At the hybrid DFT (HSE06) level, a neutral N vacancy (next to 1 In and 5 Sc) in YSc4In3N8 (C2/m) (32-atom cell) shows a theoretical largest gap near EF of 1.435 eV and a theoretical electronic gap between occupied and empty levels of 0.000 eV.
According to hybrid DFT (HSE06), Ge_Bi in LaBiO4 (P21/c, no. 14) (sublattice concentration 1/4) (remark: doubtful) has a theoretical largest gap near EF of 2.283 eV.